Calculated properties

hexagonal CoSe by r2SCAN+rVV10 -> magnetic moment per atom 0.7 μB per atom
AlVN2 [P63/mmc] by r2SCAN -> atomic volume 8 Å³ per atom
Al5Sb4P [I4/mmm] by r2SCAN+rVV10 -> atomic volume 22 Å³ per atom
MoGe3P5 [P-1] by r2SCAN -> atomic volume 18 Å³ per atom
Li2S [P-3m1] by r2SCAN -> ΔEf -1.4 eV atom⁻¹; vs lab value: Li2S (C1, Fm-3m): formation enthalpy = -447.27 kJ/mol (298.15 K)
Ti2SiS5 [P-1] by r2SCAN+rVV10 (remark: the magnetic order is undecided) -> magnetic moment per atom 0.1 μB per atom
PdSe2O7 [I4/m] by vdW-DF-cx -> magnetic moment per atom 0.0 μB per atom
Sc3AlCrN5 [R3m] by r2SCAN -> density ρ 4.62 g/cm3, energy above the convex hull of competing phases 87 meV atom⁻¹, cohesive energy 6.04 eV atom⁻¹
Ge3MoSe6 [P1] by r2SCAN+rVV10 -> atomic volume 25 Å³ per atom
WFe3Ge4 [R3] by r2SCAN+rVV10 -> maximum local magnetic moment 2.43 μ_B, volume magnetization μ0M 0.73 T, magnitude of the spin polarization at the Fermi level 23 %, FM stabilisation energy against the most favourable competing order 18 meV per magnetic atom
Li3Ba2SrBi3 [P6_3/mcm] by r2SCAN+rVV10 -> magnetic moment per atom 0.0 μB per atom
V2Fe4BeSi [P4/mmm], (111) surface, no spin by PBEsol -> work function φ 4.2 eV